Simulation summary

r2SCAN meta-GGA predicts that a Si vacancy with 3 added H atoms near the HfSiO$_4$/Si(001) interface (d = 3.1 Å into Si, interface 1: upper Si(001)/HfSiO$_4$) (remark: one site in one model; this method missed its lab check) has a Si-H bond length, charge state 0 of 1.498 Å, a silicon–hydrogen harmonic stretching wavenumber, charge state 0 of 2131 cm⁻¹, an anharmonic Si-H stretch vibration wavenumber, q = 0 of 2052 cm⁻¹, a harmonic Si-D stretching-mode wavenumber in the 0 charge state of 1533 cm⁻¹ and a ν$_{anh}$(Si-D), charge 0 of 1493 cm⁻¹. r2SCAN meta-GGA predicts that V_O–H complex near the a-HfO$_2$/a-SiO$_2$ interface (within non-crystalline SiO$_2$, 0.8 Å from interface no. 1) (remark: one site in one model; this method missed its lab check) has a Si-H bond length, charge state +1 of 1.471 Å, a silicon–hydrogen harmonic stretching wavenumber, charge state +1 of 2291 cm⁻¹, an anharmonic Si-H stretch vibration wavenumber, q = +1 of 2232 cm⁻¹, a harmonic Si-D stretching-mode wavenumber in the +1 charge state of 1648 cm⁻¹ and a ν$_{anh}$(Si-D), charge +1 of 1617 cm⁻¹.